{"compound": "aluminium phosphate (AlPO4)", "space_group": "No. 1", "method": "DFT (r2SCAN)", "bulk elastic modulus [GPa]": 41, "measured": "AlPO4 (berlinite, P3121): bulk modulus = 36 GPa (single crystal, isothermal, pressure derivative assumed 4, static compression)"}
{"compound": "Sr2ReO4", "space_group": "No. 85", "method": "hybrid DFT (HSE06)", "volume per atom [Å^3/atom]": 16.8}
{"compound": "(10-10) Y6MnTe2 surface", "space_group": "No. 189", "method": "DFT (r2SCAN)", "workfunction [eV]": 2.95}
{"compound": "NiMo2O7", "space_group": "No. 60", "method": "r2SCAN+U+rVV10", "D_calc [g cm⁻³]": 5.23, "formation energy with respect to competing phases [meV per atom]": 87}
{"compound": "CaIrAl2", "space_group": "Cmcm", "method": "linear response in LDA", "maximum Stoner factor": 0.34}
{"compound": "HfRuTaO7", "space_group": "No. 71", "method": "r2SCAN+rVV10", "D_calc [g cm⁻³]": 7.45, "formation energy with respect to competing phases [meV per atom]": 148, "cohesive energy [eV/atom]": 6.65, "density of states at the Fermi energy [per eV per atom]": 0.15}
{"compound": "Zr2VSi", "space_group": "No. 113", "method": "DFT (r2SCAN)", "total magnetic moment per atom [μB/atom]": 0.00}
{"compound": "Li3YCo2Zr2N6", "space_group": "No. 8", "method": "DFT (r2SCAN)", "E_form [eV/atom]": -1.02}
{"compound": "Ba5TeS4", "space_group": "R-3m", "system": "compare: mixture", "method": "RPBE", "electronic band gap from the Hammer–Hansen–Nørskov (RPBE) functional [eV]": 1.75}
{"compound": "Ga3Nb3Sb5O17", "space_group": "No. 2", "system": "NSP calculation", "method": "r2SCAN+rVV10", "D_calc [g cm⁻³]": 6.14, "cohesive energy [eV/atom]": 5.34, "density of states at the Fermi energy [per eV per atom]": 0.021}
{"compound": "Fe5Si3", "space_group": "No. 140", "method": "DFT (r2SCAN)", "pressure derivative of the highest zone-centre vibrational frequency [cm⁻¹ per GPa]": 6.02, "mode Grüneisen parameter of the highest-frequency zone-center phonon": 1.80, "pressure slope dν/dP of the highest-wavenumber Raman band [cm⁻¹ per GPa]": 3.98, "min. mode Gruneisen parameter at Γ (wavenumbers over 50 cm⁻¹)": 1.15, "hydrostatic bulk modulus [GPa]": 186}
{"compound": "Th2GeTe", "space_group": "No. 166", "method": "the RPA on the bulk modulus (on r2SCAN's orbitals)", "bulk modulus K calculated within the RPA [GPa]": 83}
{"compound": "(110) CdSbAs surface", "space_group": "No. 24", "method": "r2SCAN+rVV10", "surface energy γ [J/m²]": 0.57}
{"compound": "YBiIn2O6", "space_group": "No. 31", "method": "r2SCAN+rVV10", "E_form [eV/atom]": -2.25}
{"compound": "Fe2OCl4", "space_group": "No. 12", "method": "r2SCAN+U+rVV10", "D_calc [g cm⁻³]": 2.98, "formation energy with respect to competing phases [meV per atom]": 79}
{"compound": "Ti2W3C3", "space_group": "No. 12", "method": "DFT (r2SCAN)", "D_calc [g cm⁻³]": 12.12, "cohesive energy [eV/atom]": 7.50, "density of states at the Fermi energy [per eV per atom]": 0.246}
{"compound": "Cu2Hg2SnSe5", "space_group": "No. 20", "method": "r2SCAN+rVV10", "D_calc [g cm⁻³]": 6.87, "formation energy with respect to competing phases [meV per atom]": 16, "cohesive energy [eV/atom]": 2.97, "density of states at the Fermi energy [per eV per atom]": 0.01}
{"compound": "K8Pb2O7(O2)", "space_group": "No. 1", "method": "G0W0@HSE06", "minimum direct G0W0 band gap (HSE06 starting point) [eV]": 4.30, "Eg^dir − Eg (HSE06+G0W0) [eV]": 0.04}
{"compound": "Tl3PbNi4O14", "space_group": "No. 166", "method": "DFT (r2SCAN)", "total magnetic moment per atom [μB/atom]": 0.14}
{"compound": "Ag2Cu2O3", "space_group": "No. 141", "method": "r2SCAN+rVV10", "largest atomic magnetic moment [μB]": 0.58, "Js [T]": 0.00, "energy of the lowest non-ferromagnetic order relative to the ferromagnetic state [meV per magnetic atom]": -44.3}
{"compound": "Zn2Ga2O5", "space_group": "No. 74", "method": "DFT (r2SCAN)", "D_calc [g cm⁻³]": 6.32, "formation energy with respect to competing phases [meV per atom]": 58, "cohesive energy [eV/atom]": 4.41}
{"compound": "Ca3IrO5", "space_group": "No. 58", "method": "r2SCAN+rVV10", "volume per atom [Å^3/atom]": 12.5}
{"compound": "CuAlSn2", "space_group": "No. 12", "method": "DFT (r2SCAN)", "E_form [eV/atom]": -0.04}
{"compound": "Cs2AgBi", "space_group": "No. 63", "method": "hybrid DFT (HSE06)", "calculated direct gap Eg^dir [eV]": 1.46, "calculated band-gap energy (incl. SOC) [eV]": 1.16}